formula  symmetry  system  lab value  theory  theoretical Eg [eV]
c-boron phosphide  -  uniaxially strained by +2.4% along [001]  unstrained BP (zinc blende, F-43m): band gap = 2.0 eV  GW (G0W0@PBE)  1.73
ordered ZnS0.5Se0.5  P3m1, No. 156  (0001) in-plane biaxial strain of +1.6%  -  PBEsol  1.45